DFT results

r2SCAN predicts that Hf on Ga's site next to interstitial O in beta-Ga2O3 (C2/m) (charge -1, on the Ga site with 6 O at 1.94 to 2.07 Å) (remark: such values missed their lab check) has an initial-state O 1s core-level binding energy shift relative to the pristine crystal, averaged over 2 atoms at 3.1 Å from the defect center (higher value of 2 inequivalent site types at that distance) of -0.46 eV and a mean initial-state O 1s binding energy shift of 2 atoms at 3.6 Å from the defect centre, relative to the pristine crystal of -0.49 eV. r2SCAN gives C on O's site next to S on O's site in monoclinic HfO2 (P21/c) (charge +2, on the O site with 3 Hf at 2.04 to 2.14 Å) (remark: such values missed their lab check) an initial-state shift in O 1s core-electron binding energy (ΔCEBE) from its perfect-crystal value, for a single atom 3.4 Å from the defect center of 0.83 eV, an initial-state shift in O 1s core-electron binding energy (ΔCEBE) from its perfect-crystal value, for a single atom 3.6 Å from the defect center of 0.51 eV, an initial-state shift in O 1s core-electron binding energy (ΔCEBE) from its perfect-crystal value, for a single atom 4.2 Å from the defect center of 0.35 eV and an initial-state shift in O 1s core-electron binding energy (ΔCEBE) from its perfect-crystal value, for a single atom 5.0 Å from the defect center of 0.64 eV.